Formula & Space group & System & Method & Theoretical band gap E$_{g}$ [eV] \\
\hline
AlCaPt$_{2}$Si & P4/nmm, #129 & (100) face, 8.3 Å thick layer & HSE12 & 0.00 \\